Computed values

## (CH3)3CNH2* → CH3C(CH2)(CH3)NH2* + H* on Ru(0001) precovered with 7.9 CO/nm², A = 1.02 nm²
harmonic transition-state theory on optB88-vdW//rev-vdW-DF2 results
remark: the same calculation in rev-vdW-DF2 missed its lab check on clean surfaces' barriers; any barrier to entering the layer is left out; may be too fast, as any rise to the separated fragments isn't counted
log10 of the reaction probability per collision from the gas (300 °C, if the layer doesn't block it): 0.0